Calculated properties

r²SCAN ΔSCF predicts that the (W$_\text{In}$–F$_\text{i}$) defect complex in InGaZnO$_{4}$ (P2/m, monoclinic) (Ga and Zn ordered in rows, charge +2, on the In site with 6 O at 2.17 to 2.23 Å, atom: F with 2 In at 2.18 to 2.23 Å, 2 Zn at 2.18 to 2.65 Å and 6 O at 2.24 to 2.62 Å, part of the defect) (remark: such values missed their lab check, which had only other elements) has a F 1s core-level binding energy shift relative to substitutional F on the O site in charge state +1 of -1.22 eV, an initial-state contribution to the F 1s core-level shift relative to substitutional F on the O site in charge state +1 of -1.19 eV and a core-hole screening contribution to the F 1s binding-energy shift with respect to substitutional F_O with charge +1 of -0.03 eV.

r²SCAN on HSE06 geometries predicts that the (Y$_\text{Hf}$–V$_\text{O}$) defect complex in m-HfO$_{2}$ (charge 0, spin 1/2, on the O site with 3 Hf at a mean 2.08 Å, about C1 symmetry, nucleus: O with 3 Hf at 2.05 to 2.11 Å, 2.11 Å from the atom with the most spin) (remark: the sign means little, as η is near 1) has an e²qQ/h for ¹⁷O of 1.17 MHz.

r2SCAN predicts that an O atom (neighbours Ga at 1.79 Å (which has 3 O), Zn at 1.94 Å (5 O), Zn at 1.97 Å (4 O); 2.89 Å from the defect) at an O vacancy (charge +1; the missing O was bonded to 3 Ga; nearest metals Ga at 1.6 Å, Ga at 1.9 Å, Ga at 2.7 Å, Zn at 3.2 Å and Zn at 3.2 Å) in amorphous gallium-zinc oxide (1:1 Ga:Zn) (remark: a learned potential made the glass; this form is never the stable one in HSE06) has a site-projected s spin magnetisation (PAW sphere) of 0.003 electrons and a p component of the local spin magnetization in the PAW sphere of 0.087 electrons.

HSE06-D3(BJ)//r²SCAN+rVV10 gives the reaction SiMe2(NMe2)2 → SiMe2(NMe2)* + NMe2* (SiMe2(NMe2)2 = bis(dimethylamino)dimethylsilane) on non-crystalline Al$_{2}$O$_{3}$ with 7.2 surface OH groups per square nanometer (slab cell with a surface area of 1.11 nm²) (remark: r2SCAN+rVV10 missed its lab check on barriers; one patch of a glass that a learned potential made; other bonds change too; the saddle covers only part of the step; the slab has a lower form) a ΔE‡ (from the adsorbed state) of 1.74 eV and an energy of the transition state with respect to the separated reactants of 0.34 eV.

optB88-vdW//rev-vdW-DF2 predicts that surface decomposition of C$_{2}$H$_{6}$* to C$_{2}$H$_{5}$* + H* on the Al termination of Al$_{3}$Ta(110) (remark: the same calculation in rev-vdW-DF2 missed its lab check) has an energy barrier for the surface reaction from the adsorbed initial state of 1.64 eV and an E$_{TS}$ − E(gas-phase reactant) of 1.39 eV.

HSE06 predicts that C on O's site next to Sn on Si's site in alpha-quartz SiO2 (P3221) (charge -1, spin 1/2, about C1 symmetry, nucleus: O with 2 Si at 1.60 to 1.61 Å, 2.86 Å from the atom with the most spin) has an integrated p spin density inside the atomic PAW sphere of 0.006 electrons.

rev-vdW-DF2//r²SCAN+rVV10 predicts that the etch step *IrF + *F → IrF2(g) (the Ir is an adatom, and takes F from the terrace) on Ir(111) with 3.9 F per nm² on its terrace (1.02 nm² cell) (remark: not checked against measurements; its electronic state is in doubt; the open-shell product is less sure) has a reaction energy to the separated products of 4.39 eV and a product desorption energy from the most stable adsorption geometry found of 3.95 eV.

r²SCAN-D4//PBE0-D3(BJ) gives the gas-phase reaction Si2Cl6 + NH3 → Si(SiCl3)Cl2(NH2) + HCl a ΔH$_{rxn}$ at 298 K of 21.9 kJ mol⁻¹.

B3LYP-D4/C-PCM predicts that the intermediate in the aqueous cleavage of the Sn-O bond of Sn(OH)3-OSn(OH)3 (a cluster model of SnO2) by NH3 (3 further explicit waters, etchant at 1 mol/L, a path on which the metal first binds the new group; at this point: with the bond whole and a new group other than water on the metal) has a Sn–O distance to the leaving group of 2.167 Å, a length of the new Sn-N bond of 2.237 Å and an angle between the newly formed bond and the leaving-group bond of 85 degrees.

HSE06 predicts that interstitial Zn in ferroelectric LiNbO3 (R3c) (remark: a lower state may be missing; the guest may have taken a host atom's site; this method missed its lab check on levels) has a zero-phonon transition energy for hole capture by the q = +1 defect of 4.56 eV, a reorganisation energy λ for hole capture by a centre of charge +1 of 0.51 eV, a mean phonon energy E$_{ph}$ for capture of a hole by the +1 charge state of 48 meV, a lower bound on the HR factor for hole capture at charge +1 of 10.5, a ΔE$_{b}$ (classical, nonradiative hole capture, q = +1) of 8.13 eV and a photoluminescence peak energy for radiative recombination of a valence-band hole with the defect in charge state +1 of 4.06 eV.

detailed balance with unit sticking on r²SCAN+rVV10//rev-vdW-DF2 predicts that Al-terminated Al$_{3}$Ti(110) slab carrying adsorbed Al(N(CH$_{3}$)$_{2}$)(C$_{2}$H$_{5}$)$_{2}$ (remark: the same calculation in rev-vdW-DF2 missed its lab check on binding energies; some starts fell apart, so it may be short-lived) has a log10 of the thermal desorption rate constant k$_{des}$ in s⁻¹ at 200 °C of -1.1, a log10 of the thermal desorption rate constant k$_{des}$ in s⁻¹ at 300 °C of 2.4 and a log10 of the thermal desorption rate constant k$_{des}$ in s⁻¹ at 400 °C of 4.8.

HSE06 predicts that Ni$_\text{Si}$ in 4H-SiC (at a hexagonal (h) Si lattice site, total spin moment 3 μB in the -1 charge state and 2 μB in the -2 charge state) (remark: such values missed their lab check) has a Franck–Condon energy E$_{FC}$ in final charge state -1, from the ground-state geometry of initial charge state -2 of 0.30 eV, a Huang–Rhys factor on the q = -1 potential energy surface, starting from the q = -2 structure of 4.1, an effective phonon energy ħΩ in charge state -1, along the -1/-2 configuration coordinate of 63 meV, a Franck–Condon energy E$_{FC}$ in final charge state -2, from the ground-state geometry of initial charge state -1 of 0.30 eV, a Huang–Rhys factor on the q = -2 potential energy surface, starting from the q = -1 structure of 4.1 and an effective phonon energy ħΩ in charge state -2, along the -1/-2 configuration coordinate of 63 meV.

PBEsol gives the 85° (1 $\bar{1}$ 0 1)/($\bar{5}$ 6 $\bar{1}$ $\bar{7}$) asymmetric GB in hcp Ru (remark: not checked against measurements) a specific grain boundary energy of 1.96 J m-2.

transition-state theory on rev-vdW-DF2//r²SCAN+rVV10 (no better than guessing on published processes) predicts that the initial uptake of tetrakis(tert-butoxo)hafnium after the inhibitor bis(dimethylamino)dimethylsilane (100 Pa; a layer with a one-molecule gap in each cell wherever it stays) on pair of bare Cu(111) and, as its reference, amorphous SiO$_{2}$ with 4.1 OH/nm² (p$_{precursor}$ = 10 Pa) (remark: this method missed its lab check on sticking probabilities; first steps on ideal surfaces, not a film's selectivity; one patch of a glass that a learned potential made; the slab has a lower form; this approach missed its lab check on selectivity; uptake on SiO2 may be too high) has a base-10 logarithm of the uptake rate on Cu(111) relative to SiO$_{2}$ at 150 °C of 2.2.

DLPNO-CCSD(T)/CBS//B3LYP-D4 plus ωB97M-V/SMD solvation gives the reaction HCl + SiF$_{3}$(N(SiH$_{3}$)$_{2}$) → SiF$_{3}$Cl + SiH$_{3}$(NHSiH$_{3}$) in aqueous solution (pure water as a continuum only, non-dissociated solutes at 1 mol/L) (remark: checked against only a few measurements) a ΔG$_{rxn}$ at 25 °C of -6.7 kJ mol⁻¹.

r2SCAN gives a Ga atom (neighbours O at 1.83, 1.87, 1.99 and 2.12 Å; H at 1.65 Å; nearest metal Zn at 2.72 Å; 1.65 Å from the defect) at interstitial H (charge -1; as H on metal; nearest metals Ga at 1.7 Å, In at 2.1 Å, In at 2.4 Å, Zn at 2.8 Å and In at 3.0 Å) in amorphous phase of In-Ga-Zn-O with 1:2:1 cation stoichiometry (remark: not checked against measurements; a learned potential made the glass; usually not the lowest form at this charge; includes a lasting rearrangement of the glass; without the cell's charged background, about 0.2 eV higher per unit of positive charge; with the core hole its sign may differ) a Ga 1s binding energy shift without final-state effects, relative to the Ga average in the defect-free film of -0.14 eV and an initial-state Ga 1s core-level binding energy shift relative to the same atom in the defect-free structure of -0.07 eV.

r²SCAN on r²SCAN+rVV10 geometries predicts that the reaction Si-Si + NH3 → Si-NH2 + H-Si of one molecule with one Si-Si bond in a-Si:H with 10 at.% H (H$_{12}$Si$_{108}$ model) (arithmetic mean across 3 typical bonds) (remark: barely checked against measurements; a learned potential made the glass; some cells of the glass have a lower form; probably about 0.2 eV too low, to judge by coupled cluster on molecules; many such bonds gave no path; at some sites a higher saddle may lie on the way) has a saddle-point energy (isolated molecule + pristine glass taken as zero) of 3.88 eV.

rev-vdW-DF2 predicts that the I-transfer step from adsorbed CH$_{2}$CH$_{2}$I to the Ni(111) surface, CH$_{2}$CH$_{2}$I* → C$_{2}$H$_{4}$* + I* (remark: this method missed its lab check; the saddle is mainly another motion than the bond's breaking) has an energy barrier for the surface reaction from the adsorbed initial state of 0.09 eV.

harmonic transition-state theory on RPBE//rev-vdW-DF2 gives CO$_{2}$(a) → CO(a) + O(a) on CoAl(110)-Al/Co a log10 k$_{fwd}$ (s⁻¹) at 200 °C of 12.1, a log10 k$_{fwd}$ (s⁻¹) at 300 °C of 12.4, a log10 k$_{fwd}$ (s⁻¹) at 400 °C of 12.6, a log10 of the reverse rate constant in s⁻¹ at 300 °C, per site at unit coverages of -1.7 and a log10 of the reactive uptake coefficient per gas-surface collision at T = 300 °C of -4.2.

PBEsol ΔSCF on r²SCAN+rVV10 geometries predicts that a Si atom (in H4NSi3; bonded to H and N, and to 2 Ru and 2 Al of the surface) of reacted trisilylamine (split into H4NSi3 (on Al and Ru) and 5 × H (on Ru)) on bare, unpassivated (110) RuAl (adsorbed at a surface density of 1.00 × 10¹⁴ per cm²) (remark: its lab check passed, but had no case like this; other products may be lower) has a BE(Si 2p3/2) relative to the Fermi edge with single-line experimental calibration of 99.57 eV.

DD-RSH-CAM gives Cu$_\text{i}$ in hexagonal GaN a shortest Cu–N bond length, q = +2 of 1.97 Å and a shortest Cu–N bond length, q = +1 of 2.00 Å.

r²SCAN+rVV10 predicts that polar Pca2₁ HfO$_{2}$ containing Be on 3.12% of cation sites together with compensating O-site vacancies on 1.56% of O sites (cell and ions relaxed to zero stress, single Hf$_{31}$BeO$_{63}$ SQS cell) has an average Born effective charge of Be of 1.98 e, an average Born effective charge of Hf of 5.19 e and an average Born effective charge of O of -2.58 e.

harmonic transition-state theory on RPBE//rev-vdW-DF2 predicts that the elementary step CH$_{2}$CHCH* + O* → CH$_{2}$CCH* + OH* on Cu(111) has a log10 of the forward rate constant in s⁻¹ at 200 °C, per site at unit coverages of 3.4, a log10 of the forward rate constant in s⁻¹ at 300 °C, per site at unit coverages of 5.2, a log10 of the forward rate constant in s⁻¹ at 400 °C, per site at unit coverages of 6.5 and a log10 of the reverse rate constant in s⁻¹ at 300 °C, per site at unit coverages of 2.4.

PBEsol on HSE06 geometries gives Zn$_\text{In}$ in c-In$_{2}$O$_{3}$ (charge 0, spin 1/2, on the In site with 6 O at a mean 2.19 Å, about C2 symmetry, nucleus: In with 6 O at 2.12 to 2.24 Å, 4.93 Å from the atom with the most spin, mean of 2 alike) (remark: a lower, rearranged state exists) a C$_{Q}$(¹¹⁵In) of -116 MHz and a spin-up minus spin-down electron count in the atom's Voronoi cell of 0.000 electrons.

DD-PBE0 on HSE06 geometries predicts that the (Ge$_\text{Si}$–Si$_\text{i}$) defect complex in diamond cubic Si (Fd$\bar{3}$m, cubic) (charge -1, spin 1/2, about Cs symmetry, nucleus: Si with 4 Si at 2.33 to 2.35 Å, 3.99 Å from the atom with the most spin, mean of 2 alike) (remark: probably depends on the cell's size; sensitive to the k-mesh) has a spin-up minus spin-down electron count in the atom's Voronoi cell of 0.009 electrons.

r2SCAN predicts that Co$_\text{Zr}$ in monoclinic ZrO$_{2}$ (spin magnetic moments of 5 and 4 μB in charge states 0 and -1, respectively) (remark: the spin is unsure; this method missed its lab check) has an acceptor ionization energy (-/0) of 0.61 eV and a (-/0) CTL below the CBM of 3.54 eV.

transition-state theory on optB88-vdW//r²SCAN+rVV10 gives the reaction RuO4 → RuO4* (in which the surface's Si-N bond parts) at a full inhibitor layer of acetic acid (bound by AcOH + NH2* → C2H3O2* + NH3; 4.3 per nm²), less one molecule per cell, on a-Si$_{3}$N$_{4}$ with 4.3 NH$_{2}$/nm² and 4.3 NH/nm² (cell footprint 1.16 nm², gas pressure set to 10 Pa) (remark: not checked against measurements; an upper limit; from a constrained structure, not a true saddle; its edge-sharing tetrahedra may be unusually reactive; one patch of a glass that a learned potential made; other bonds change too; the final products' energy is unknown; the slab has a lower form; the true top may be higher; with estimated vibrations) a log10 of the net turnover frequency in s⁻¹ at 150 °C, neglecting competing reactions of -13.6, a log10 of the net turnover frequency in s⁻¹ at 250 °C, neglecting competing reactions of -10.8 and a log10 of the net turnover frequency in s⁻¹ at 350 °C, neglecting competing reactions of -8.9.

ωB97M-V//ωB97X-D3(BJ) gives AlH(NiPr$_{2}$)⁻(g) → AlH(g) + NiPr$_{2}$⁻(g) (remark: not checked against measurements) a ΔE of dissociation at 0 K of 2.71 eV.

HSE06 on r²SCAN geometries gives a Ga atom (neighbours O at 1.76, 1.85 and 1.90 Å; H at 1.56 Å; nearest metal Ga at 3.10 Å; 1.56 Å from the defect) at an O vacancy holding two H (charge +2; as one H on metal and a hydroxyl; the missing O was bonded to 4 Ga; nearest metals Ga at 1.8 Å, Ga at 2.1 Å, Ga at 2.2 Å, Ga at 2.4 Å and Ga at 3.3 Å) in Ga$_{2}$O$_{3}$ in the amorphous phase (remark: such values missed their lab check; a learned potential made the glass) a ⁷¹Ga quadrupole coupling C_Q (eQV_zz/h) of -29.0 MHz and a quadrupole asymmetry parameter η of 0.28.

transition-state theory on rev-vdW-DF2//r²SCAN+rVV10 (no better than guessing on published processes) predicts that the initial uptake of bis(ethylcyclopentadienyl)ruthenium after the inhibitor bis(dimethylamino)dimethylsilane (100 Pa; a layer with a one-molecule gap in each cell wherever it stays, which leaves Co(0001) and SiOCH with none) on bare Co(0001) versus methylated amorphous SiO2 (a model of SiOCH), with 2.8 Si-CH3 and 1.4 OH per nm² (precursor at 10 Pa) (remark: this method missed its lab check on sticking probabilities; first steps on ideal surfaces, not a film's selectivity; one patch of a glass that a learned potential made; the slab may have a lower form; this approach missed its lab check on selectivity; uptake on Co(0001) may be too high; uptake on SiOCH may be too high) has a base-10 logarithm of the uptake rate on Co(0001) relative to SiOCH at 250 °C of 16.6 and a base-10 logarithm of the uptake rate on Co(0001) relative to SiOCH at 350 °C of 13.3.

RPBE//r²SCAN+rVV10 predicts that a full inhibitor layer of tris(dimethylamino)(methyl)silane (bound by SiMe(NMe2)3 → SiC5H15N2* + C2H6N*) on bare (110) face of molybdenum (in-plane cell area 1.54 nm², areal density of 1.3 molecules/nm²) (remark: r2SCAN+rVV10 missed its lab check on layers' densities and losses) has a layer-averaged reaction energy per molecule of -0.19 eV and a reaction energy for re-adsorption of the most weakly bound molecule of 0.50 eV.

r2SCAN predicts that the (C$_\text{O}$–Si$_\text{Hf}$) defect complex in HfZrO$_{4}$ (Pc, monoclinic) (polar orthorhombic phase, Hf and Zr in alternate (001) planes, charge +4, at a 4-fold site of O, C1 symmetry, local vibrational mode: the highest of 5, an asymmetric O-C-Si stretch) (remark: its lab check passed, but had no case like this) has a harmonic frequency ω of 1428 cm^-1, a harmonic frequency with ¹³C substituted for ¹²C at the defect C atom of 1393 cm^-1, a harmonic wavenumber for ²⁸Si → ³⁰Si isotopic substitution at the Si atom of the defect of 1427 cm^-1 and a harmonic frequency ω with an O atom 1.28 Å away from the defect's C labeled as ¹⁸O instead of ¹⁶O of 1411 cm^-1.